Computed values

At the r2SCAN+rVV10 level, AgPN2 [#122] (temperature: 300) shows a lattice thermal conductivity in its best direction at 300 K by the Boltzmann equation in r2SCAN of 17.33 W/(m K), a mean lattice thermal conductivity with one isotope of each element at 300 K by the Boltzmann equation in r2SCAN of 17.16 W/(m K), a share of the heat-carrying phonons' scattering that is by four-phonon collisions at 300 K by the Boltzmann equation in r2SCAN of 17.0 %, a free path beyond which half of the heat is carried at 300 K by the Boltzmann equation in r2SCAN of 179.0 nm, a lattice thermal conductivity along a at 300 K by the Boltzmann equation in r2SCAN of 17.33 W/(m K) and a lattice thermal conductivity along b at 300 K by the Boltzmann equation in r2SCAN of 17.33 W/(m K). According to r²SCAN, PbGe2O6 [#136] (temperature: 300) has a lattice thermal conductivity in its best direction at 300 K by the Boltzmann equation in r2SCAN of 11.86 W/(m K), a mean lattice thermal conductivity with one isotope of each element at 300 K by the Boltzmann equation in r2SCAN of 11.62 W/(m K), a share of the heat-carrying phonons' scattering that is by four-phonon collisions at 300 K by the Boltzmann equation in r2SCAN of 3.8 %, a free path beyond which half of the heat is carried at 300 K by the Boltzmann equation in r2SCAN of 31.7 nm, a lattice thermal conductivity along a at 300 K by the Boltzmann equation in r2SCAN of 11.30 W/(m K) and a lattice thermal conductivity along b at 300 K by the Boltzmann equation in r2SCAN of 11.30 W/(m K). At the r²SCAN level, monoclinic ZnWO4 shows a lattice thermal conductivity in its best direction at 300 K by the Boltzmann equation in r2SCAN of 6.43 W/(m K). According to r²SCAN, BaLu2O4 [#62] has a lattice thermal conductivity in its best direction at 300 K by the Boltzmann equation in r2SCAN of 10.96 W/(m K). At the r²SCAN level, Y4Zr3O12 [P-1] shows a lattice thermal conductivity in its best direction at 300 K by the Boltzmann equation in r2SCAN of 7.34 W/(m K). At the r²SCAN level, NaGd4S5 [I4/m] (temperature: 300) (remark: without scattering by electrons or spins; metallic, and in good metals electrons carry most of the heat; the lattice part leaves out scattering by electrons, so may be too high) shows a lattice thermal conductivity in its best direction at 300 K by the Boltzmann equation in r2SCAN of 31.17 W/(m K), a mean lattice thermal conductivity with one isotope of each element at 300 K by the Boltzmann equation in r2SCAN of 26.09 W/(m K), a lattice thermal conductivity along a at 300 K by the Boltzmann equation in r2SCAN of 21.90 W/(m K), a lattice thermal conductivity along b at 300 K by the Boltzmann equation in r2SCAN of 21.90 W/(m K) and a lattice thermal conductivity along c at 300 K by the Boltzmann equation in r2SCAN of 31.17 W/(m K). According to r2SCAN+rVV10, CdAlSbSe [Pmn21] (temperature: 300) has a lattice thermal conductivity in its best direction at 300 K by the Boltzmann equation in r2SCAN of 7.67 W/(m K), a mean lattice thermal conductivity with one isotope of each element at 300 K by the Boltzmann equation in r2SCAN of 6.28 W/(m K), a share of the heat-carrying phonons' scattering that is by four-phonon collisions at 300 K by the Boltzmann equation in r2SCAN of 17.0 %, a free path beyond which half of the heat is carried at 300 K by the Boltzmann equation in r2SCAN of 168.1 nm, a lattice thermal conductivity along a at 300 K by the Boltzmann equation in r2SCAN of 7.67 W/(m K) and a lattice thermal conductivity along b at 300 K by the Boltzmann equation in r2SCAN of 4.78 W/(m K). At the r²SCAN level, M-YTaO4 [#15] shows a lattice thermal conductivity in its best direction at 300 K by the Boltzmann equation in r2SCAN of 6.47 W/(m K).